| Crystal | System | Functional | Remark | Hf-O bond distance [angstrom] | Minimum bond distance r<sub>min</sub>(Hf–N) [angstrom] | Longest Hf–N bond [angstrom] | Distance from Hf to the nearest surface O atom [angstrom] | Longest Hf–O bond length to the surface [angstrom] | Vertical offset Δz from the highest non-H atom of the pre-adsorption surface [angstrom] |
|---|---|---|---|---|---|---|---|---|---|
| α-cristobalite SiO<sub>2</sub>(101) surface with 4.9 single silanol groups per nm² | Hf atom (in C8H21HfN2O2; bonded to O and 2 N, and to 2 O of the surface) of the adsorbed product of the step O-Hf(NEtMe)3* + glycol → O-Hf(NEtMe)2(OCH2CH2OH)* + HNEtMe (earlier: Hf(NEtMe)4 binds at O-H and loses NEtMe as HNEtMe), 0.61 nm⁻² coverage | r2SCAN+rVV10 | the product may have lower forms | 1.94 | 2.01 | 2.11 | 2.00 | 2.43 | 1.4 |